[r2SCAN + SOC] Ca3PN (space group Pm-3m, no. 221), hole transport: Seebeck coefficient at 900 K (doping 1e+18 per cm³) = 617 μV/K, Seebeck coefficient at 900 K (doping 1e+19 per cm³) = 428 μV/K, Seebeck coefficient at 900 K (doping 1e+20 per cm³) = 237 μV/K, Seebeck coefficient at 900 K (doping 1e+21 per cm³) = 91 μV/K
[r²SCAN] dissakisite CaLaMgAl2Si3O12(OH), at 600 K: median free path (heat carriers) = 6.3 nm, median speed (heat carriers) = 3.0 km/s, median lifetime (heat carriers) = 2.2 ps